First-principles data

## ZrTaC [#160]
MS2 results
density of states within about 0.2 eV of the Fermi energy: 0.610 states/eV per atom
average v$_{F}$: 4.157 10⁵ m/s

## ordered Na$_{0.25}$Rb$_{0.75}$H [#47], +0.5% uniaxial strain along [010]
LDA results
hole effective mass (harmonic mean over directions): 0.626 mₑ

## hcp Ni
r2SCAN results
remark: doubtful
magnetic moment: 0.75 μ_B/atom
measured: Ni (Fm-3m): saturation moment per atom = 0.6 μB (bulk value)

## ordered AlSe$_{0.5}$S$_{0.5}$, 2D sheet, on the lattice of Ga2SeS
HSE06 results
computed direct band gap: 3.489 eV

## Pb$_{2}$NiWO$_{6}$ [#87]
r2SCAN results
D$_{calc}$: 9.967 g/cm³
average nearest-neighbor distance: 2.084 Å
a-axis lattice constant: 5.592 Å
c: 8.024 Å
mean distance between the lead site and the 12 closest atoms: 2.815 Å

## TiSeTe, 2D sheet
r2SCAN results
VBM depth below vacuum: 5.46 eV

## Ag$_{3}$Cu$_{2}$In [#187]
SCAN results
remark: doubtful
density of states within about 0.2 eV of the Fermi energy: 0.237 states/eV per atom

## ordered Ge$_{0.125}$Si$_{0.875}$ [#25]
AM05 results
volume: 20.4 Å³ per atom